r²SCAN run on W2Co3PtNi2 (space group Pmm2) finished: ρ = 14.68 g/cc, mean NN distance = 2.504 angstrom, cell length a = 3.503 angstrom, b lattice parameter = 5.271 angstrom, c = 5.251 angstrom, mean distance d_avg of the 12 nearest atoms from the W site = 2.582 angstrom
PET-MAD-S 1.6 (machine-learned potential) run on In2SnF6 (space group Fm-3m) finished: V/N = 18 Å³/atom
SevenNet-l3i5 (machine-learned potential) run on V3Mo2 (space group R-3m) finished: V/N = 14 Å³/atom
PBEsol+D3(BJ) run on AlSe2 (space group P63/mmc) (remark: doubtful: it includes the strain energy of another functional's geometry) finished: ΔH_f = -0.4 eV/atom
r2SCAN+SOC run on C12H16Cl4N2O6Pt (space group P-1), at 4 GPa (remark: doubtful) finished: m_h* (harmonic average over directions) = 5.303 m_e
MACE-MPA-0 (machine-learned potential) run on CsYCl2Br2 (space group R3m) finished: V/N = 35 Å³/atom
HSE run on MgY2HfO6 (space group R-3) finished: electron effective mass m* = 0.60 m_e
SOGGA run on Co2Cu2NiAl5 (space group P-1) finished: N(E) within ~0.4 eV of E_F = 0.453 states/eV per atom
GGA-PBEsol run on FeMnO3 (space group P21/m), at p = 8 GPa finished: net magnetic moment μ = 1.4 Bohr magnetons per atom
GGA-PBEsol run on CaLaY2Te4 (space group P2/m) finished: V/N = 30 Å³/atom
DFT-LDA run on ZnPb3O4 (space group Amm2) finished: m_h* (harmonic average over directions) = 1.774 m_e
r²SCAN run on NaZnPbSb (space group F-43m) finished: ΔH_f = 0.0 eV/atom
DFT-LDA run on SrCaPb (space group Pnma) (remark: doubtful: the gap is so narrow that the bands may be inverted) finished: m_h* (harmonic average over directions) = 0.204 m_e
HSE run on CsGaTe2 (space group Ama2) finished: electron effective mass m* = 0.74 m_e
r2SCAN+D3(BJ) run on NbSn2Te6 (space group C2/m) finished: V/N = 31 Å³/atom
HSE06+D3 run on Sr2CaBr6 (space group C2/m) finished: mean distance d_avg of the 3 nearest atoms from the Br site = 3.039 angstrom